With hybrid DFT (HSE06), we obtain for Tc incorporated on the Mg sublattice in B1 MgO (S = 1 center, net charge +3, near-D4h geometry) a sum of Mg atomic spin populations of 0.02 electrons, a sum of O atomic spin populations of 0.43 electrons and a sum of Tc atomic spin populations of 1.55 electrons.